DFT results

Q: What does WC give for monoclinic Ru5 Ta3 W2 (P2/m, No. 10) (at 16 GPa)?
A: The density of states within about 0.2 eV of the Fermi energy is 0.598 states/eV per atom.